crystal	symmetry	functional	result
Rb2S5	P212121	r2SCAN+rVV10	occupation n_4p per Rb atom 6.0; centroid of the occupied Rb 4p PDOS (E_VBM = 0) -10.58 eV; occupation n_3p per S atom 4.4; centroid of the occupied S 3p PDOS (E_VBM = 0) -3.10 eV
Cs2 O12 Pu3 Th1	R-3, no. 148	r2SCAN+U	calculated band-gap energy 1.33 eV
ikunolite (Bi4S3)	-	r2SCAN+rVV10	average Bader volume of Bi 28.9 Å3; average Bader volume of S 28.0 Å3
Ir1 Pt2 Rh3	P4/mmm, no. 123	r2SCAN	ρλ along the worst axis 11.1 ×10⁻¹⁶ Ω m²